When H_i-Al_Si in zircon (ZrSiO4) (charge +1, spin 1/2, about C1 symmetry, nucleus: Al with 4 O at 1.68 to 1.81 Å, part of the defect, 1.81 Å from the atom with the most spin) is calculated with PBEsol on HSE06 geometries (remark: the isotropic part lacks core polarization), the isotropic hyperfine parameter a for ²⁷Al is -15.0 MHz and the b(²⁷Al) = (A∥ − A_iso)/2 is 0.88 MHz.

We ran transition-state theory on rev-vdW-DF2 on r²SCAN+rVV10 geometries on one Ne atom in amorphous-phase Al3O3N (remark: not checked against measurements; a learned potential made the glass; uncertain by an order of magnitude or more; a real film may be far more permeable; in some cells the top is approximate, as no saddle converged, or what the saddle joins is unconfirmed, or the barrier is only a lower bound for its path) and found that its 5-cell median of log₁₀ permeability at 25 °C in the dilute limit, with permeability in mol·m/(m²·s·Pa) is -70.3, its 5-cell median of log₁₀ permeability at 200 °C in the dilute limit, with permeability in mol·m/(m²·s·Pa) is -49.4 and its 5-cell median of log₁₀ permeability at 400 °C in the dilute limit, with permeability in mol·m/(m²·s·Pa) is -38.9.

We ran DD-PBE0 on HSE06 geometries on Ir_Sn in rutile stannic oxide (charge +1, spin 1, about D2h symmetry, nucleus: Ir with 6 O at 1.94 to 1.97 Å, part of the defect and with the most spin) (remark: transition-metal guests' couplings missed their lab check; the orbital term is left out, and may be large; the isotropic part lacks core polarization) and found that its anisotropic ¹⁹³Ir hyperfine constant b (A∥ = a + 2b) is 10.8 MHz.

When B_i in BN (boron nitride) (F-43m) (M_tot = 0 μ_B at q = +3, M_tot = 1 μ_B at q = +2) is calculated with HISS (remark: one charge is never the lowest (negative U); one vibration describes it poorly; from an extrapolated curve; such values missed their lab check), the Huang–Rhys factor S for relaxation in charge state +2 from the geometry of charge state +3 is 36.

When the reaction of the HF2⁻ anion with Hf(OH)3–OHf(OH)3 (model compound for HfO2) that cleaves the Hf–O linkage in water (with 6 extra explicit water molecules and 1 M etchant, route where the new group first attaches to the metal) is calculated with ωB97M-V/SMD//B3LYP-D4 (remark: this method missed its lab check; the change with temperature is unreliable; the metal has fewer neighbors than in many solids, so may react far more easily than its film; the metal may hold too few waters; ωB97M-V's barriers on metals are below measured ones; forms with a further bridge, which can be much lower, were left out), the Gibbs free energy barrier at 80 °C (largest rise from the reactants or any preceding minimum) is 56.1 kJ mol⁻¹ and the log₁₀(k_TST/s⁻¹) per bond (80 °C, [etchant] = 1 M) is 4.6.

We ran HSE06 ΔSCF on r²SCAN geometries on an In atom (with a share of the trapped electrons; neighbours O at 2.09, 2.11 and 2.13 Å; nearest metal Zn at 2.74 Å; 1.59 Å from the defect) at an O vacancy (charge 0; the missing O was bonded to 2 In and 1 Zn; nearest metals In at 1.6 Å, Zn at 1.6 Å, In at 2.1 Å, Zn at 2.9 Å and Zn at 3.2 Å) in amorphous In-Zn oxide (In:Zn = 1:2) (remark: not checked against measurements; a learned potential made the glass) and found that its ΔEB(In 3d) with respect to the pristine-film In average is 0.04 eV.

We ran r²SCAN+rVV10 on the etch step H(g) → H (on the site's neighbour Ge), with the surface's Ge-Ge parted (the first reaction of H• near the Ge-Ge back bond of (*Ge)(*Si)GeH2; once the site has reacted with 1 H2) on H-terminated Si0.5Ge0.5(100)-(2×1) with one H per dimer atom (near the site: one Ge that starts bonded to Si at 2.39, Ge at 2.43, Ge at 2.44 and Ge at 2.45 Å, 1.22 nm² cell) (remark: not checked against measurements; one random arrangement of the alloy) and found that its ΔE_rxn from isolated reactants to product is -0.86 eV.

We ran r²SCAN with a full core hole on an O atom (neighbours Zn at 2.06 Å (which has 5 O), In at 2.14 Å (5 O), In at 2.17 Å (6 O), In at 2.30 Å (6 O)) in amorphous mixed oxide of indium, gallium and zinc in the atomic proportions 2:3:1 (defect-free quenched configuration #8, spectral broadening 1 eV, measured ZnO peak used as the energy calibration standard) (remark: such values missed their lab check; a learned potential made the glass) and found that its onset energy of the oxygen K-edge NEXAFS spectrum at the 0.25 Mb level is 531.78 eV, its O K-edge absorption centroid position in the 528–548 eV window is 538.09 eV, its energy position of peak 1 of 3 in the O K-edge X-ray absorption near-edge structure is 533.5 eV, its O K-edge photoabsorption peak location (no. 2 of 3) is 538.8 eV and its hν at O K-edge XAS peak 3 of 3 is 542.4 eV.

When Na_C in cubic diamond (carbon) (M_tot = 2 μ_B at q = -1, M_tot = 1 μ_B at q = -2) is calculated with HISS (remark: the spin is unsure; such values missed their lab check), the Franck–Condon relaxation energy in charge state -1 after a vertical transition from charge state -2 is 0.17 eV, the Huang–Rhys factor S for relaxation in charge state -1 from the geometry of charge state -2 is 4.1, the effective mode energy in charge state -1, one-dimensional -1/-2 configuration coordinate is 40 meV, the Franck–Condon relaxation energy in charge state -2 after a vertical transition from charge state -1 is 0.16 eV, the Huang–Rhys factor S for relaxation in charge state -2 from the geometry of charge state -1 is 4.3 and the effective mode energy in charge state -2, one-dimensional -1/-2 configuration coordinate is 38 meV.

We ran rev-vdW-DF2 on the band of the Si-H stretch of SiH2 bonded to two O (the lower in wavenumber of 2 such; one mode per cell) at the reacting site after the step O-H* + O-SiH2(NEt2)* → (O)2SiH2* + HNEt2 (earlier: SiH2(NEt2)2 binds at O-H and loses NEt2 as HNEt2) on amorphous InGaZnO4 with a surface OH density of 6.9 nm⁻² (in-plane cell area of 1.2 nm²) (remark: one small patch, and a learned potential made the glass; the product may have lower forms) and found that its average length of the bonds undergoing the stretching vibration is 1.510 Å.

We ran r²SCAN on r²SCAN+rVV10 geometries on an F atom (bonded to Mo; F-Mo 1.84 Å) of intact adsorbed MoF6 on pristine (001) facet of m-HfO2 (adsorbate coverage of 0.95 per nm²) (remark: the surface is metastable, as it has a lower form; partly dissociated, with a bond stretched by over 18%; at best metastable, as a reacted form is lower; a bond of the surface opens) and found that its Q_Bader of F (ground state) is -0.53 e.

When CH3C* on Al/Cu-terminated η2-CuAl(001) (b < c < a) (in-plane cell area 1.23 nm²) is calculated with RPBE//rev-vdW-DF2 (remark: not checked against measurements), the average formation energy per adsorbed species at 0.8 per square nanometre, relative to CH4 and H2 in the gas phase is 2.70 eV and the average formation energy per adsorbed species at 4.1 per square nanometre, relative to CH4 and H2 in the gas phase is 2.74 eV.

When an O atom (bonded to 2 In and 1 Zn; 3.75 Å from the defect) at an O vacancy holding two H (charge +2; as one H on metal and a hydroxyl; the missing O was bonded to 4 In; nearest metals In at 2.2 Å, In at 2.2 Å, In at 2.5 Å, Zn at 3.0 Å and In at 3.1 Å) in amorphous mixed oxide of indium, gallium and zinc in the atomic proportions 2:1:3 is calculated with DFT (r2SCAN) (remark: not checked against measurements; a learned potential made the glass; includes a lasting rearrangement of the glass; without the cell's charged background, about 0.2 eV higher per unit of positive charge; with the core hole its sign may differ), the O 1s BE shift (initial state only) vs. mean O BE of the defect-free film is -0.31 eV and the initial-state O 1s core-level binding energy shift relative to the same atom in the defect-free structure is 0.20 eV.

When Ti_Al in AuAl2 (purple gold) (Fm-3m) is calculated with RPBE on r²SCAN geometries (remark: not checked against measurements), the solution energy of Ti relative to bulk Ti and bulk Al is 0.53 eV.

When the ligand transfer F* + SiHCl(CH3)2 → Cl* + SiHF(CH3)2, which hands Cl to a top In atom (originally bonded to 6 F) on InF3(01-12) (1.17 nm² cell) is calculated with HSE06-D3(BJ)//r²SCAN+rVV10 (remark: r2SCAN+rVV10 missed its lab check on barriers; a more strongly bound state lies off this path), the overall barrier including desorption (largest rise from any state to a later one) is 0.48 eV.

When monoclinic (P21/c) ZrO2 with Sn on 6.25% of the cation sites (clamped to the polar phase's (001) plane at 0% biaxial strain, in its own lowest orientation, one quasi-random Zr30Sn2O64 cell) is calculated with r²SCAN+rVV10 (remark: not checked against measurements), the energy referenced to the polar Pca21 film is -24.8 meV per formula unit.

We ran r²SCAN+rVV10 on the 8-formula-unit perovskite BaTiO3 cell containing 1 Mg and 2 Nb in place of Ti atoms (energetically most favorable arrangement found, stress-free monoclinic cell (Cm)) (remark: not checked against measurements) and found that its average distance from Ti to its bonded neighbors is 1.947 Å, its shortest Ti–X bond (X = any bonded atom) is 1.838 Å, its Ti effective coordination number is 5.1, its maximum displacement of titanium atoms from their ideal sites is 0.21 Å and its maximum displacement of oxygen atoms from their ideal sites is 0.13 Å.

We ran DFT (r2SCAN) on InGaZnO4 (R3m) with P on 11.1% of the Ga sites (1.4×10²¹ cm⁻³) (crystal with Ga and Zn in separate layers, periodic array of neutral dopants, at the undoped r2SCAN lattice, site symmetry m, no spin-orbit coupling) (remark: the same calculation in HSE06 missed its lab check; another form is close in energy, and other methods may prefer it) and found that its EF relative to the VB edge is 3.532 eV, its upward shift of the absorption onset energy is 1.790 eV, its optical effective mass of the conduction electrons is 0.647 m₀ and its unscreened plasma frequency is 2.41 eV.

We ran r²SCAN + T-matrix and Boltzmann transport on H on O's site in monoclinic ZrO2 (P21/c) (threefold O site, charge -1, no free-carrier scattering, 1e20 defects/cm³, axes a < b < c) (remark: this method missed its lab check on dopants that give free carriers; the defect's scattering is probably a little low; the change in the bonds probably reaches beyond the atoms calculated; the host's anharmonic force constants fit less well than usual; sensitive to a small gap between the defect's levels) and found that its a-axis phonon thermal conductivity at 300 K is 9.14 W m-1 K-1, its phonon thermal conductivity in the b direction at 300 K is 10.3 W m-1 K-1 and its phonon thermal conductivity normal to the (001) plane at 300 K is 8.14 W m-1 K-1.

We ran HSE06-D3(BJ)//r²SCAN+rVV10 on the reaction Ga* + 3 F* + 2 CF3COOH(g) → Ga vacancy + GaF(CF3COO)2(g) + 2 HF(g) at a top Ga atom (originally bonded to 3 F and 2 O) on fluorinated β-Ga2O3(010) with 11.6 F/nm² (surface area of 1.37 nm² per cell) (remark: r2SCAN+rVV10 missed its lab check on which materials etch; the surface is metastable, as it has a lower form) and found that its ΔE_rxn per atom removed (overall reaction) is 3.98 eV.

We ran binary-encounter-Bethe (BEB) theory on G0W0 levels//ωB97X-D3(BJ) on gaseous In(allyl)Me (name: (allyl)(methyl)indium) (remark: not checked against measurements) and found that its total electron-impact ionization cross section at 8 eV is 0.213 Å², its total electron-impact ionization cross section at 10 eV is 0.925 Å², its total electron-impact ionization cross section at 12 eV is 1.84 Å², its total electron-impact ionization cross section at 15 eV is 3.78 Å², its total electron-impact ionization cross section at 20 eV is 7.37 Å² and its total electron-impact ionization cross section at 30 eV is 12.3 Å².

When the Si primary knock-on atom (PKA) in SiC (silicon carbide) (P63mc) (4H structure, one of the nonequivalent lattice sites, 4-fold coordinated by C, 192-atom simulation cell, T = 0 K, initial velocity along [1 -0.61 -0.39 0.7] at 33° to a nearest-neighbor direction, aimed 0.7 Å wide of the Si atom 3.0 Å ahead) is calculated with r²SCAN molecular dynamics, the maximum kinetic energy of any atom other than the PKA at a recoil energy of 11.9 eV is 2.4 eV, the maximum kinetic energy of any atom other than the PKA at a recoil energy of 14.3 eV is 2.9 eV, the maximum kinetic energy of any atom other than the PKA at a recoil energy of 17.2 eV is 3.5 eV, the maximum kinetic energy of any atom other than the PKA at a recoil energy of 20.6 eV is 4.1 eV, the maximum kinetic energy of any atom other than the PKA at a recoil energy of 24.8 eV is 4.9 eV and the maximum kinetic energy of any atom other than the PKA at a recoil energy of 29.7 eV is 5.6 eV.

When PtSSe(Se-Pt-S)/PtSe2, halfway between AbC AcB and AbC BaC, PtSSe on top and its atoms listed from the bottom (bottom-up stacking notation, uppercase anions, strained into a commensurate 1×1 cell) is calculated with DFT-LDA (remark: not checked against measurements), the relative stacking energy (AbC AcB set to zero) is 32.46 meV per unit cell, the van der Waals gap (distance between facing atomic planes) is 2.870 Å and the electrostatic potential jump from the vacuum below to the vacuum above is -653.2 mV.

We ran DFT (r2SCAN) on C on O's site with added H near the interface of amorphous HfO2 on amorphous InGa3Zn2O8 (1.9 Å into the amorphous InGa3Zn2O8 from interface 1) (remark: one site in one model; includes a wider rearrangement of the stack; not checked against measurements) and found that its Eb(H) at constant q = +1 (vs. free H atom, Eb > 0 means bound) is 3.79 eV, its Eb(H) at constant q = 0 (vs. free H atom, Eb > 0 means bound) is 2.68 eV and its Eb(H) at constant q = -1 (vs. free H atom, Eb > 0 means bound) is 4.43 eV.

We ran PBE0-D3(BJ)//ωB97X-D3(BJ) on the association complex formed by HfH2Cl2 and AlH3 in the gas phase before they exchange ligands to yield HfH3Cl and AlH2Cl (multiplicity = 1) (remark: not checked against measurements) and found that its relative enthalpy at 298 K (vs. separated reactants) is -178.7 kJ mol⁻¹.

We ran HSE06 on r²SCAN geometries on an O atom (bonded to 1 In, 2 Ga and 1 Zn at 1.93 to 2.38 Å) in amorphous mixed oxide of indium, gallium and zinc in the atomic proportions 3:2:1 (undefected host, quenched structure no. 4) (remark: such values missed their lab check; a learned potential made the glass) and found that its ¹⁷O quadrupole coupling C_Q (eQV_zz/h) is -1.29 MHz.

We ran PBE0-D3(BJ)//ωB97X-D3(BJ) on gaseous CoH(PF3)3 and found that its triplet energy relative to the singlet state is 16.3 kJ mol⁻¹.

We ran hybrid DFT (HSE06) on H_i-Zn_In in bixbyite indium(III) oxide (Ia-3) (global-minimum configuration found for each charge state) (remark: the supercell may bias an open shell's anisotropy; not checked against measurements) and found that its CTL (+1/0) referenced to the valence band edge, cell volume changed hydrostatically by -1.5% is 0.382 eV, its CTL (+1/0) referenced to the valence band edge, cell volume changed hydrostatically by +1.5% is 0.446 eV, its ε(+1/0) − E_VBM at -2% (001) biaxial strain, lowest-energy orientation is 0.373 eV, its ε(+1/0) − E_VBM at +2% (001) biaxial strain, lowest-energy orientation is 0.434 eV, its thermodynamic transition level (+1/0) relative to the valence band maximum, uniaxial stress along [110] giving -1% strain, energetically preferred orientation is 0.407 eV and its thermodynamic transition level (+1/0) relative to the valence band maximum, uniaxial stress along [110] giving +1% strain, energetically preferred orientation is 0.411 eV.

We ran DFT (r2SCAN) on P_N-Fe_Ga in wurtzite gallium(III) nitride (P63mc) (global-minimum configuration found for each charge state) (remark: not checked against measurements) and found that its lowest eigenvalue of the elastic dipole tensor in charge state +1, with the Fermi level at the VBM (positive for lattice expansion) is 8.0 eV, its median eigenvalue of Pij for q = +1 and EF = Ev (positive = lattice expansion) is 19.9 eV and its maximum eigenvalue of the elastic dipole tensor Pij for q = +1 and EF = E_VBM (positive = expansive) is 19.9 eV.

We ran DFT (r2SCAN) on an O atom (bonded to 2 Ga and 1 Zn; 3.64 Å from the defect) at an O vacancy (charge +2; the missing O was bonded to 2 Ga and 1 Zn; nearest metals Zn at 1.9 Å, Ga at 1.9 Å, Ga at 3.0 Å, Zn at 3.3 Å and Ga at 3.5 Å) in amorphous gallium zinc oxide with an atomic Ga:Zn ratio of 2:1 (remark: not checked against measurements; a learned potential made the glass; without the cell's charged background, about 0.2 eV higher per unit of positive charge; with the core hole its sign may differ) and found that its O 1s BE shift (initial state only) vs. mean O BE of the defect-free film is -0.61 eV and its initial-state O 1s core-level binding energy shift relative to the same atom in the defect-free structure is -0.16 eV.

We ran DFT (r2SCAN) on Rh_i diffusion in Ta4N5 (I4/m) and found that its QB(Rh, TS) from Bader charge analysis is -0.04 e, its μ(Rh) at the transition state is 0 Bohr magnetons, its relaxation volume at the saddle point is 16.9 Å^3 and its nearest rhodium-nitrogen distance at the transition state is 2.00 Å.

When CC(O)O_ads on platinum (111) is calculated with RPBE//rev-vdW-DF2 (remark: the same calculation in rev-vdW-DF2 missed its lab check), the formation energy referenced to gas-phase CH4, H2O and H2 is 4.93 eV.